Computed values

PBEsol on HSE06 geometries gives Ru on Al's site in α-Al2O3 (space group R-3c) (charge 0, spin 1/2, about C3 symmetry, nucleus: O with 3 Al at 1.82 to 1.96 Å and 1 Ru at 2.01 Å, 2.01 Å from the atom with the most spin, mean of 3 alike) a ¹⁷O isotropic hyperfine coupling constant of -2.16 MHz, an A$_{dip}$(¹⁷O) (A∥ = A$_{iso}$ + 2A_dip) of -6.02 MHz, a ¹⁷O C$_Q$ of -2.97 MHz and a N↑ − N↓ in the atom's Voronoi cell of 0.037 electrons.
PBEsol on HSE06 geometries predicts that Ga$_{P}$ in indium phosphide (InP) (charge 0, spin 1, about C3v symmetry, nucleus: P with 4 In at 2.56 to 2.57 Å, 4.18 Å from the atom with the most spin, mean of 6 alike) (remark: the ground state is unsure) has a N↑ − N↓ in the atom's Voronoi cell of 0.073 electrons.
r2SCAN+rVV10 predicts that the band of the umbrella of CH3 bonded to Ir (one mode per cell) at the reacting site before the step Me* + H* → CH4 (earlier: CH4 dissociates at a bond to H) on Ir(111) with no preadsorbed species (A$_{cell}$ = 1.0 nm²) (remark: not checked against measurements) has an IR intensity per cell with the field normal to the surface of 0.0 km/mol.
r²SCAN gives an O atom (bonded to 1 In and 3 Zn; 3.05 Å from the defect) at interstitial H (charge +1; as a hydroxyl; nearest metals Zn at 2.4 Å, In at 2.6 Å, In at 2.7 Å, In at 2.8 Å and Zn at 2.8 Å) in amorphous In-Zn oxide (In:Zn = 5:1) (remark: such values missed their lab check; a learned potential made the glass) a ¹⁷O QCC (C_Q) of -0.76 MHz and an EFG asymmetry parameter η of 0.88.
r²SCAN predicts that the bound H–vacancy pair, with the vacancy on the N site, in N3 Ta4 (space group I4/mmm, no. 139) (lowest-energy N site, H coordinated by 6 Ta, vacancy formation energy included, H referenced to H$_2$ gas and N to the pure element) (remark: not checked against measurements; a site further from the vacancy may bind it more) has a solution energy without ZPE correction of 1.82 eV and a dissolution energy including zero-point vibrational energy of 1.86 eV.
PBEsol on HSE06 geometries gives the Y$_{La}$-Y$_{La}$ complex in hexagonal lanthanum oxide (charge +1, spin 1/2, about Cs symmetry, nucleus: Y with 7 O at 2.22 to 2.89 Å, part of the defect, 2.56 Å from the atom with the most spin, mean of 2 alike) (remark: the isotropic part lacks core polarization) an A$_{iso}$(⁸⁹Y) of 6.38 MHz and a ⁸⁹Y uniaxial hyperfine constant (A∥ − a$_{iso}$)/2 of 0.23 MHz.
HSE06-D3//r2SCAN+rVV10 gives BCl$_3$ adsorption on GaN(10$\bar{1}$0) bearing Ga–OH and N–H terminations, one per top atom (coverage 1.01 per nm², reacted: split into BOHCl2 (with OH from the surface, unbound) and Cl (on Ga), 1 B-Cl bond opened) (remark: not checked against measurements; other products may be lower) an E$_{ads}$ for reactive adsorption from the gas phase (negative if exothermic) of -2.03 eV.
r2SCAN on HSE06 geometries predicts that the C$_{O}$-Ga$_{Zr}$ complex in monoclinic zirconia (space group P2$_1$/c, no. 14) (charge 0, spin 1/2, on the O site with 3 Zr at a mean 2.09 Å, about C1 symmetry, nucleus: O with 3 Zr at 2.10 to 2.19 Å, 2.77 Å from the atom with the most spin) (remark: this charge is never the stable one) has a ¹⁷O C$_Q$ of 0.52 MHz and a N↑ − N↓ in the atom's Voronoi cell of 0.038 electrons.
rev-vdW-DF2 predicts that HCOOH adsorbed on Cl-precovered Mo(321) with 7.2 Cl atoms per nm² (lateral cell area: 1.11 nm²) (remark: the layer rearranges into a higher form than its reference, and a lower one may exist) has a q$_{Bader}$(ads) of -0.95 e, a work function shift upon adsorption of -0.07 eV and a highest unscaled harmonic adsorbate frequency ω$_{max}$ of 3232 cm⁻¹.
ωB97X-D3(BJ) gives the product complex of the gas-phase reaction Hf(MeCp)2(CH3)2 + Si(OH)(CH3)(OSiH3)2 → Hf(OSi(CH3)(OSiH3)2)(MeCp)(CH3)2 + MeCpH (singlet; second reactant: a molecular model of a silanol beside a methyl; surface modeled: a low-k organosilicate; MeCpH: 1-methylcyclopentadiene) a ΔS with respect to the free reactants at 298 K and 1 bar of -169.7 J/(mol K) and a net charge of the first reactant fragment from Hirshfeld population analysis of 0.22 e.
HSE06 on r2SCAN geometries gives a Ga atom (bonded to 4 O; 2.96 Å from the defect) at interstitial H (charge -1; as H on metal; nearest metals Zn at 1.6 Å, Zn at 1.7 Å, Zn at 2.8 Å, Ga at 3.0 Å and Zn at 3.1 Å) in amorphous Ga-Zn mixed oxide with a molar Ga-to-Zn ratio of 2:1 (remark: such values missed their lab check; a learned potential made the glass; usually not the lowest form at this charge) a ⁷¹Ga C_Q of 13.5 MHz.
r2SCAN ΔSCF on HSE06 geometries predicts that a Hf atom (bonded to 6 O at 2.00 to 2.33 Å; 2.2 Å from the defect's centre; at the interface) at an O vacancy (charge +2; 0.1 Å into the amorphous HfO2 from the interface) in a stack of non-crystalline HfO$_2$ layer over a non-crystalline In$_3$GaZn$_2$O$_8$ underlayer (remark: atoms' shifts narrowly missed their lab check; one small model of the interface; includes a wider rearrangement of the stack; atoms move off their sites; the frozen core made Hf's shifts 21% too large in test molecules) has a ΔE$_B$(Hf 4f) referenced to the average line position inside the a-HfO$_2$ layer without the defect of 0.28 eV.